Simulation summary

Task: estimate the HSE06//r2SCAN+rVV10 result for the removal of one surface atom as SiH4(g) on Si(110) terminated with 1 ML H (one per top Si atom) and carrying an extra 3.2 H/nm² (surface area of 1.25 nm² per cell) (remark: not checked against measurements; a rebuilt layer, which a real surface needn't reach; an upper bound).
Answer: lowest removal energy found among the sites, with any ligands supplied by the surface 1.73 eV